First-principles data

Formula  Case  Functional  Remark  Quadrupole coupling C_Q of ¹⁷O [MHz]
a-InGaZnO4 at a low density of 5.24 g/cm³  O atom (bonded to 1 In, 1 Ga and 1 Zn; 3.84 Å from the defect) at an O vacancy (charge 0; the missing O was bonded to 2 In and 1 Ga; nearest metals In at 1.7 Å, In at 1.8 Å, Ga at 2.2 Å, Ga at 2.9 Å and In at 3.4 Å)  HSE06 on r²SCAN geometries  such values missed their lab check; a learned potential made the glass  5.99